DFT results

crystal  system  functional  minimum sodium–oxygen separation r_min [Å]  radial force constant of the shortest Na–O pair [eV/Å²]  Na–O distance (2nd to 3rd nearest O atoms) [Å]  Na–O stretching force constant for the 2nd to 3rd nearest O atoms [eV/Å²]  4th shortest Na–O interatomic distance [Å]  k_stretch(Na–O) for the 4th nearest O [eV/Å²]
monoclinic Ga₂O₃  Na-on-Ga substitution, octahedral Ga site, -2 charge state  HSE  2.13  4.3  2.20  3.0  2.23  2.4